Calculated properties

1. reaction Hf(CH3O)(MeCp)2(NH2)* → Hf(CH3O)(MeCp)2(NH)* + H* on Hf/N-terminated HfN(100): harmonic transition-state theory on RPBE//rev-vdW-DF2 decadic logarithm of the forward rate coefficient in s⁻¹ at 200 °C -0.1, decadic logarithm of the forward rate coefficient in s⁻¹ at 300 °C 2.2, decadic logarithm of the forward rate coefficient in s⁻¹ at 400 °C 3.8, log10(k_rev/s⁻¹) at 300 °C, per site at unit coverages -0.3
2. reaction SiH3N(CH3)2* → N(CH3)2* + SiH3* on Si-terminated PtSi(011) (axes b < a < c) precovered with 3.8 CH3 per nm², 1.58 nm² cell: harmonic transition-state theory on rev-vdW-DF2 (remark: this method missed its lab check on clean surfaces' barriers; may be too fast, as any rise to the separated fragments isn't counted) decadic logarithm of the forward rate coefficient in s⁻¹ at 200 °C 8.5, decadic logarithm of the forward rate coefficient in s⁻¹ at 300 °C 9.2, decadic logarithm of the forward rate coefficient in s⁻¹ at 400 °C 9.6
3. the reaction H2* + Cl* → HCl* + H* on Ir(111) precovered with 7.8 Cl per nm², 1.03 nm² cell: harmonic transition-state theory on RPBE//rev-vdW-DF2 (remark: the layer rearranges into a higher form than its reference, and a lower one may exist; the search may have missed a lower arrangement of the layer) log10 of the forward rate coefficient in s⁻¹ per surface site at 200 °C, for unit coverages of the reactants 9.4, log10 of the forward rate coefficient in s⁻¹ per surface site at 300 °C, for unit coverages of the reactants 10.0, log10 of the forward rate coefficient in s⁻¹ per surface site at 400 °C, for unit coverages of the reactants 10.4, log10(k_rev/s⁻¹) at 300 °C, per site at unit coverages 2.5
4. the reaction AlCl2F* → AlCl2* + F* on Al-terminated D023-ZrAl3(110): harmonic transition-state theory on optB88-vdW//rev-vdW-DF2 (remark: the same calculation in rev-vdW-DF2 missed its lab check on barriers) decadic logarithm of the forward rate coefficient in s⁻¹ at 200 °C 7.8, decadic logarithm of the forward rate coefficient in s⁻¹ at 300 °C 8.8, decadic logarithm of the forward rate coefficient in s⁻¹ at 400 °C 9.5, log10(k_rev/s⁻¹) at 300 °C, per site at unit coverages 10.7, log10 of the reactive sticking coefficient at 300 °C 0.0
5. the reaction Al(Me-amd)(CH3)2* → Al(CH3)2* + Me-amd* on Al/Ru-terminated RuAl(110), Me-amd: N,N'-dimethylacetamidinate: harmonic transition-state theory on optB88-vdW//rev-vdW-DF2 (remark: the same calculation in rev-vdW-DF2 missed its lab check on barriers; further bonds break past the saddle) decadic logarithm of the forward rate coefficient in s⁻¹ at 200 °C 11.6, decadic logarithm of the forward rate coefficient in s⁻¹ at 300 °C 11.9, decadic logarithm of the forward rate coefficient in s⁻¹ at 400 °C 12.0, log10(k_rev/s⁻¹) at 300 °C, per site at unit coverages 9.3, log10 of the reactive sticking coefficient at 300 °C 0.0
6. O loss from MoO₂(acac)2* to give MoO(acac)2*, with O left adsorbed, on Mo(110) already covered by 24.0 adsorbed B per nm², 1.75 nm² cell, acac: acetylacetonate: harmonic transition-state theory on rev-vdW-DF2 (remark: this method missed its lab check on clean surfaces' barriers; a ligand has nearly left the adsorbed molecule; the barrier may be too high, as the path starts above the reactants' lowest state; the search may have missed a lower arrangement of the layer; may be too fast, as any rise to the separated fragments isn't counted) decadic logarithm of the forward rate coefficient in s⁻¹ at 200 °C -2.4, decadic logarithm of the forward rate coefficient in s⁻¹ at 300 °C 0.2, decadic logarithm of the forward rate coefficient in s⁻¹ at 400 °C 2.1
7. the reaction SiH2Cl2* → SiH2Cl* + Cl* on Si-terminated Mo3Si(110) precovered with 8.9 Si per nm², 1.35 nm² cell: harmonic transition-state theory on RPBE//rev-vdW-DF2 (remark: the reactant is unbound in this method, so this means little) decadic logarithm of the forward rate coefficient in s⁻¹ at 200 °C 4.1, decadic logarithm of the forward rate coefficient in s⁻¹ at 300 °C 5.4, decadic logarithm of the forward rate coefficient in s⁻¹ at 400 °C 6.4
8. the reaction C2H4* → 2 CH2* on Rh(100): harmonic transition-state theory on rev-vdW-DF2 (remark: this method missed its lab check on barriers) decadic logarithm of the forward rate coefficient in s⁻¹ at 200 °C 1.0, decadic logarithm of the forward rate coefficient in s⁻¹ at 300 °C 3.0, decadic logarithm of the forward rate coefficient in s⁻¹ at 400 °C 4.4, log10(k_rev/s⁻¹) at 300 °C, per site at unit coverages 2.8, log10 of the reactive sticking coefficient at 300 °C -0.9
9. reaction Al(N(CH3)2)(acac)* → Al(acac)* + N(CH3)2* on Al-terminated Ni2Al3(10-11), acac: acetylacetonate: harmonic transition-state theory on optB88-vdW//rev-vdW-DF2 (remark: the same calculation in rev-vdW-DF2 missed its lab check on barriers) decadic logarithm of the forward rate coefficient in s⁻¹ at 200 °C 7.7, decadic logarithm of the forward rate coefficient in s⁻¹ at 300 °C 8.7, decadic logarithm of the forward rate coefficient in s⁻¹ at 400 °C 9.4, log10(k_rev/s⁻¹) at 300 °C, per site at unit coverages 7.8
10. reaction Ru(Me-amd)2(CO)2* → Ru(Me-amd)(CO)2* + Me-amd* on Ru(0001) precovered with 5.0 O per nm², 1.59 nm² cell, Me-amd: N,N'-dimethylacetamidinate: harmonic transition-state theory on rev-vdW-DF2 (remark: this method missed its lab check on clean surfaces' barriers; may be too fast, as any rise to the separated fragments isn't counted) decadic logarithm of the forward rate coefficient in s⁻¹ at 200 °C 8.4, decadic logarithm of the forward rate coefficient in s⁻¹ at 300 °C 9.3, decadic logarithm of the forward rate coefficient in s⁻¹ at 400 °C 9.9, log10 γ (reaction probability per gas-phase collision with the surface, no blocking by the layer, 300 °C) 0.0
11. dissociation of adsorbed PH into adsorbed H and P on Co/Si-terminated CoSi₂(110): harmonic transition-state theory on RPBE//rev-vdW-DF2 decadic logarithm of the forward rate coefficient in s⁻¹ at 200 °C 11.4, decadic logarithm of the forward rate coefficient in s⁻¹ at 300 °C 11.8, decadic logarithm of the forward rate coefficient in s⁻¹ at 400 °C 12.1, log10(k_rev/s⁻¹) at 300 °C, per site at unit coverages 7.9
12. cyclo[CCHCH₂CHCHCHCHCH](ads) → cyclo[CCCH₂CHCHCHCHCH](ads) + H(ads) over Al/Cu-terminated θ-CuAl₂(101): harmonic transition-state theory on RPBE//rev-vdW-DF2 decadic logarithm of the forward rate coefficient in s⁻¹ at 200 °C 3.9, decadic logarithm of the forward rate coefficient in s⁻¹ at 300 °C 5.5, decadic logarithm of the forward rate coefficient in s⁻¹ at 400 °C 6.7, log10(k_rev/s⁻¹) at 300 °C, per site at unit coverages 4.9
13. dissociation of adsorbed Al(N(CH₃)₂)(ethylcyclopentadienyl) into adsorbed Al(N(CH₃)₂) and adsorbed ethylcyclopentadienyl on the Al/Ni-terminated (110) surface of NiAl: harmonic transition-state theory on RPBE//rev-vdW-DF2 (remark: no saddle was found on the path) decadic logarithm of the forward rate coefficient in s⁻¹ at 200 °C 4.4, decadic logarithm of the forward rate coefficient in s⁻¹ at 300 °C 6.2, decadic logarithm of the forward rate coefficient in s⁻¹ at 400 °C 7.5, log10(k_rev/s⁻¹) at 300 °C, per site at unit coverages 10.5
14. reaction TaHCp2(NH)* → TaCp2(NH)* + H* on N-terminated ε-TaN(10-11): harmonic transition-state theory on optB88-vdW//rev-vdW-DF2 (remark: the same calculation in rev-vdW-DF2 missed its lab check on barriers) decadic logarithm of the forward rate coefficient in s⁻¹ at 200 °C 12.1, decadic logarithm of the forward rate coefficient in s⁻¹ at 300 °C 12.3, decadic logarithm of the forward rate coefficient in s⁻¹ at 400 °C 12.5, log10(k_rev/s⁻¹) at 300 °C, per site at unit coverages 7.9
15. decomposition of surface-bound SiHF₃ to surface-bound SiHF₂ and F on Si-terminated ZrSi₂(021) (c < a < b): harmonic transition-state theory on r2SCAN+rVV10//rev-vdW-DF2 (remark: the same calculation in rev-vdW-DF2 missed its lab check on barriers; DFT didn't follow the whole path) decadic logarithm of the forward rate coefficient in s⁻¹ at 200 °C 6.8, decadic logarithm of the forward rate coefficient in s⁻¹ at 300 °C 7.5, decadic logarithm of the forward rate coefficient in s⁻¹ at 400 °C 8.0, log10(k_rev/s⁻¹) at 300 °C, per site at unit coverages 1.4, log10 of the reactive sticking coefficient at 300 °C -5.7
16. splitting of surface-bound Co(CH₂CHCH₂)(CO)₃ into surface-bound Co(CH₂CHCH)(CO)₃ and H on the Co/Si-terminated (100) face of CoSi already carrying 20.5 adsorbed cobalt atoms per square nanometer, 1.56 nm² cell: harmonic transition-state theory on optB88-vdW//rev-vdW-DF2 (remark: the same calculation in rev-vdW-DF2 missed its lab check on clean surfaces' barriers; an adsorbed state may be short-lived; it may split as it lands; DFT didn't follow the whole path; may be too fast, as any rise to the separated fragments isn't counted) decadic logarithm of the forward rate coefficient in s⁻¹ at 200 °C 4.4, decadic logarithm of the forward rate coefficient in s⁻¹ at 300 °C 6.0, decadic logarithm of the forward rate coefficient in s⁻¹ at 400 °C 7.1